First-principles data

According to DFT-PBEsol, BiTi$_2$Sc$_2$Sb in Cmmm has a V/N of 20.8 Å³/atom. According to rev-vdW-DF2, PdSBr in C2/m (remark: without LO-TO splitting) has a highest-frequency Γ mode without LO–TO splitting of 413 1/cm.